DFT results

Formula; Space group; Functional; ρ_calc [g/cm3]; Energy relative to competing phases [meV atom⁻¹]
WBSe3; P-3m1; rev-vdW-DF2; 7.58; 7